Simulation summary

1. shorted metal-ferroelectric-metal structure of Pca2_1 ZrO2(001) with Ti-terminated TiN(111) as top and bottom electrodes, 8 cation planes thick, rock-salt TiN strained to fit the film, abrupt single-domain model, polarization counted from cubic fluorite, with 1/2 F added for each outermost cation at its top interface, polarized away from the top interface: spin-polarized r2SCAN+rVV10 on geometries relaxed without spin (remark: not checked against measurements; includes any change in the interface's reconstruction) energy change from the stoichiometric interface (relative to F2 at 0 K, uncorrected) -4.80 eV per F added
2. a shorted capacitor of wurtzite Al0.67Sc0.33N (0001) between Pt(111) electrodes, 8 cation planes thick, ordered alloy with zigzag chains of the rarer cation, fcc Pt strained to fit the film, single domain, with 1/3 F added for each outermost cation at its top interface, polarized toward the top interface: LDA on r2SCAN+rVV10 geometries (remark: not checked against measurements; includes any change in the interface's reconstruction) energy change from the stoichiometric interface (relative to F2 at 0 K, uncorrected) -3.08 eV per F added